Calculated properties

formula  space group  method  result  measured
BaTiO3  P-3m1, No. 164  r2SCAN meta-GGA  ρ_calc 5.81 g/cm³; E_coh per atom 6.42 eV atom⁻¹  BaTiO3 (tetragonal, P4mm): density 6.02 g/cm³ (calculated from crystal structure)
HfNi4Au  F-43m, No. 216  r2SCAN meta-GGA  ρ_calc 13.17 g/cm³; E_compound − E_competing phases -88 meV atom⁻¹; E_coh per atom 5.16 eV atom⁻¹; N(EF) 0.62 per eV per atom  -